Q: What does r2SCAN+rVV10 and PBEsol+U give for AgMn2InTe4 in I-42m?
A: The largest longitudinal e is 0.06 C/m², the largest longitudinal d is 1.8 pC/N, the largest shear d is 3.8 pC/N, the size of hydrostatic d is 0.0 pC/N, the largest longitudinal g is 19.0 mV m/N and the largest thickness coupling k2 is 0.1 %.

Q: What does r2SCAN meta-GGA give for RbSm2CuS4 in Cmcm (remark: without LO-TO splitting)?
A: The top optical phonon is 324 cm-1.

Task: estimate the r2SCAN+rVV10 result for cesium holmium cadmium telluride (CsHoCdTe3) in Cmcm.
Answer: mean phonon frequency (Cs) 53 cm-1, mean phonon frequency (Ho) 87 cm-1, mean phonon frequency (Cd) 101 cm-1 and mean phonon frequency (Te) 98 cm-1

Task: estimate the HSE06 + SOC result for holes in CuC2N3 in Cmcm.
Answer: highest power factor over relaxation time (300 K) 30 ×10¹⁰ W/(m K² s), highest power factor over relaxation time (600 K) 64 ×10¹⁰ W/(m K² s) and highest power factor over relaxation time (900 K) 84 ×10¹⁰ W/(m K² s)